First-principles data

## wurtzite AlN (P63mc), Ge on Al's site next to Mg on Al's site, charge -1, spin 1/2, about C1 symmetry, nucleus: Al with 4 N at 1.84 to 1.90 Å, 3.22 Å from the atom with the most spin
r2SCAN on HSE06 geometries results
remark: this charge is never the stable one
quadrupole coupling eQVzz/h of ²⁷Al: -4.41 MHz
net spin on the atom (in its Voronoi cell): 0.014 electrons

## α-Al2O3 (R-3c), Na on Al's site, charge 0, spin 1, about C1 symmetry, nucleus: Al with 6 O at 1.81 to 2.02 Å, 1.88 Å from the atom with the most spin, mean of 2 alike
PBEsol on HSE06 geometries results
quadrupole coupling eQVzz/h of ²⁷Al: -5.53 MHz
net spin on the atom (in its Voronoi cell): -0.003 electrons